{"compound": "CH3OH* → CH3O* + H* on Mo(110) already carrying 5.3 × 10¹⁴ Cl adatoms/cm²", "system": "1.12 nm² cell", "method": "harmonic transition-state theory on optB88-vdW//rev-vdW-DF2", "remark": "the same calculation in rev-vdW-DF2 missed its lab check on clean surfaces' barriers; the layer rearranges into a higher form than its reference, and a lower one may exist; any barrier to entering the layer is left out", "log₁₀ of the reaction probability per gas-surface collision at 300 °C, without blocking by the layer": -1.0}
{"compound": "reaction Ir(EtCp)(chd)* → Ir(cyclo[CH2CHCHCHCHCH])(EtCp)* + H* on Ir(211) precovered with 7.7 CO per nm²", "system": "1.82 nm² cell, chd: 1,3-cyclohexadiene", "method": "harmonic transition-state theory on optB88-vdW//rev-vdW-DF2", "remark": "the same calculation in rev-vdW-DF2 missed its lab check on clean surfaces' barriers; may be too fast, as any rise to the separated fragments isn't counted", "log₁₀ of the reaction probability per gas-surface collision at 300 °C, without blocking by the layer": 0.0}
{"compound": "CH3OH* → CH2OH* + H* on Cp-precovered Ru(0001) (1.3 Cp/nm²)", "system": "1.59 nm² cell", "method": "harmonic transition-state theory on r2SCAN+rVV10//rev-vdW-DF2", "remark": "the same calculation in rev-vdW-DF2 missed its lab check on clean surfaces' barriers; any barrier to entering the layer is left out", "log₁₀ of the reaction probability per gas-surface collision at 300 °C, without blocking by the layer": -2.0}
{"compound": "SiH4* → SiH3* + H* on Ni/Si-terminated NiSi(111) with 1.3 iPr-amd per nm²", "system": "1.54 nm² cell, iPr-amd: N,N'-diisopropylacetamidinate", "method": "harmonic transition-state theory on r2SCAN+rVV10//rev-vdW-DF2", "remark": "the same calculation in rev-vdW-DF2 missed its lab check on clean surfaces' barriers; any barrier to entering the layer is left out; no saddle was found on the path", "log₁₀ of the reaction probability per gas-surface collision at 300 °C, without blocking by the layer": 0.0}
{"compound": "the reaction Al(iPr-amd)(CH3)2* → Al(CH3)2* + iPr-amd* on Al/Ni-terminated NiAl(110)", "system": "iPr-amd: N,N'-diisopropylacetamidinate", "method": "harmonic transition-state theory on optB88-vdW//rev-vdW-DF2", "remark": "the same calculation in rev-vdW-DF2 missed its lab check on barriers", "base-10 logarithm of the reactive sticking coefficient at 300 °C": -0.6}
{"compound": "the reaction NiCp(NO)* → Ni(Cp)* + NO* on Ni-terminated δ-Ni2Si(100) (axes b < a < c) precovered with 3.8 Cl per nm²", "system": "1.05 nm² cell", "method": "harmonic transition-state theory on optB88-vdW//rev-vdW-DF2", "remark": "the same calculation in rev-vdW-DF2 missed its lab check on clean surfaces' barriers; the layer rearranges into a higher form than its reference, and a lower one may exist; may be too fast, as any rise to the separated fragments isn't counted", "log₁₀ of the reaction probability per gas-surface collision at 300 °C, without blocking by the layer": 0.0}
{"compound": "dissociation of adsorbed RhCl(CO)2 into adsorbed Rh(CO)2 and Cl on CH3-precovered Rh(211) (7.5 CH3 per nm²)", "system": "1.07 nm² cell", "method": "harmonic transition-state theory on optB88-vdW//rev-vdW-DF2", "remark": "the same calculation in rev-vdW-DF2 missed its lab check on clean surfaces' barriers; the barrier may be too high, as the path starts above the reactants' lowest state; the saddle has no imaginary mode on a rigid slab; may be too fast, as any rise to the separated fragments isn't counted", "log₁₀ of the reaction probability per gas-surface collision at 300 °C, without blocking by the layer": 0.0}
{"compound": "reaction Sc(N(CH3)2)3* → Sc(N(CH3)2)2* + N(CH3)2* on Al/Sc-terminated Al3Sc(111) precovered with 3.4 N(CH3)2 per nm²", "system": "2.03 nm² cell", "method": "harmonic transition-state theory on rev-vdW-DF2", "remark": "this method missed its lab check on clean surfaces' barriers; the layer rearranges into a higher form than its reference, and a lower one may exist; may be too fast, as any rise to the separated fragments isn't counted", "log₁₀ of the reaction probability per gas-surface collision at 300 °C, without blocking by the layer": -6.9}